With DFT (PBEsol), we obtain for Zn substituting for Al in Ti2WAl in P4/mmm (1 in 8) an electronic density of states near the Fermi level (within about 0.4 eV) of 0.700 states/eV per atom. With r2SCAN meta-GGA, we obtain for TiCuSn4 in P4/mcc an electronic density of states near the Fermi level (within about 0.4 eV) of 0.599 states/eV per atom. Calculations on an As dopant on a Te site in Ti2Te3 in R-3 (1 in every 18 substituted) with r2SCAN meta-GGA yield an electronic density of states near the Fermi level (within about 0.4 eV) of 0.704 states/eV per atom. With optB88-vdW, we obtain for a Zr dopant on a Ca site in CaIr2Sn2 in Cmme (1 in every 6 substituted) an electronic density of states near the Fermi level (within about 0.4 eV) of 0.443 states/eV per atom. Calculations on Ta4ScV7 in Cmm2 (close pair) with SCAN+rVV10 (remark: doubtful: the average over energy may be far from the value at the Fermi level itself, and can even change the other way) yield an electronic density of states near the Fermi level (within about 0.4 eV) of 1.286 states/eV per atom. Calculations on a neutral Sb-on-Sc antisite (next to 4 Sb and 2 Se) in Sc4Sb3Se in Cmmm (32-atom supercell) with r2SCAN+SOC yield an electronic density of states near the Fermi level (within about 0.4 eV) of 0.335 states/eV per atom. Calculations on Al2GaTe3 in C2/m with r2SCAN meta-GGA yield an electronic density of states near the Fermi level (within about 0.4 eV) of 0.315 states/eV per atom. Calculations on Zr substituting for Ti in TiNb3C2As2 in P3m1 (1 in 4) with EV93 yield an electronic density of states near the Fermi level (within about 0.4 eV) of 0.311 states/eV per atom. With HSE06 hybrid DFT, we obtain for a neutral vacancy on the As sublattice (next to 4 Ga) in Ga5Al3N6As2 in P3m1 (48-atom supercell) an electronic density of states near the Fermi level (within about 0.4 eV) of 0.070 states/eV per atom. With rVV10, we obtain for a Fe dopant on a W site in Ta2NbWS8 in P-6m2 (1 in every 4 substituted) an electronic density of states near the Fermi level (within about 0.4 eV) of 0.574 states/eV per atom, a total spin moment ms of the cell of 0.049 μB and a largest on-site spin moment of 1.643 μB. With r2SCAN+SOC, we obtain for a Nb dopant on a Mo site in Mo2GaC MAX phase in P63/mmc (1 in every 16 substituted) an electronic density of states near the Fermi level (within about 0.4 eV) of 0.554 states/eV per atom. Calculations on a C dopant on a B site in Sc2Ni6B in Fm-3m (1 in every 4 substituted) with r2SCAN+SOC (remark: doubtful: the average over energy may be far from the value at the Fermi level itself, and can even change the other way) yield an electronic density of states near the Fermi level (within about 0.4 eV) of 0.464 states/eV per atom. Calculations on a neutral Fe-on-Ni antisite in MnFe2Ni in P-6m2 (36-atom supercell) with N12 yield an electronic density of states near the Fermi level (within about 0.4 eV) of 1.772 states/eV per atom, a spin polarization around the Fermi energy of -15.49 %, a total spin moment ms of the cell of 70.17 μB and a largest on-site spin moment of 2.633 μB. Calculations on Zr4CuSe4S4 in F-43m with r2SCAN+SOC yield an electronic density of states near the Fermi level (within about 0.4 eV) of 0.305 states/eV per atom. With SOGGA, we obtain for Re substituting for Mn in V3CrMn in C2/c (1 in 6) an electronic density of states near the Fermi level (within about 0.4 eV) of 0.807 states/eV per atom. Calculations on a neutral W vacancy (next to 6 Ta and 2 W) in Ta2W3 in R-3m (35-atom cell) with vdW-DF3-opt1 yield an electronic density of states near the Fermi level (within about 0.4 eV) of 0.552 states/eV per atom.